| Crystal | Symmetry | Case | Method | Remark | Formation energy [eV] |
|---|---|---|---|---|---|
| AgBr4Sb | P2/m, no. 10 | O_i[0] center, 24-atom cell, from the pure elements | MACE-MPA-0+D3(BJ) (machine-learned potential) | - | -0.9 |
| CsCaH3 | R-3m | neutral H vacancy, under -1% of biaxial strain in the (111) plane (on the ordered crystal's own axes), 45-atom cell, from the pure elements | DFT-LDA | - | 1.5 |
| SrHfO3 | Pnma | neutral H interstitial, 40-atom cell, from the pure elements | DFT (PBE) | doubtful: it includes the strain energy of another functional's geometry | 3.1 |
| In3Al3As5Sb | Cm | neutral Sb-on-In antisite (site 2 of 3), 36-atom cell, from the pure elements | PBEsol+D3(BJ) | doubtful: it includes the strain energy of another functional's geometry | 1.4 |
| PdNiSi2 | Pmn21 | neutral Si vacancy (site 2 of 2), 32-atom cell, from the pure elements | PET-OMat-S (machine-learned potential) | - | 0.8 |
| ZnF2 | Pbcn | neutral Zn vacancy, 24-atom cell, F-rich | r2SCAN meta-GGA | - | 0.8 |
| ordered In0.5Ga0.5Te | P-6m2, no. 187 | Vac_Ga[0] center, 32-atom cell, from the pure elements | MACE-MPA-0+D3(BJ) (machine-learned potential) | - | 1.5 |
| ordered W0.5Mo0.5Se0.5Te1.5 | P3m1, no. 156 | W_Mo[0] center, 24-atom cell, from the pure elements | SevenNet-l3i5 (machine-learned potential) | doubtful: it includes the strain energy of another functional's geometry | 0.5 |
| CrFeB4 | P-6m2 | neutral B vacancy (site 1 of 2), 24-atom cell, from the pure elements | DFT (PBEsol) | - | 2.8 |
| ordered W0.75Mo0.25N | P3m1, no. 156 | Vac_Mo[0] center, 32-atom cell, from the pure elements | PET-OMAD-S (machine-learned potential) | - | 2.2 |
| Ir3O8Ru | Cmmm, no. 65 | Vac_Ir[0] center (site 2 of 2), 24-atom cell, from the pure elements | DFT (PBE) | - | 2.4 |
| rock salt CTa | - | O_i[0] center, 32-atom cell, Ta-rich | SevenNet-0 (machine-learned potential) | - | 0.6 |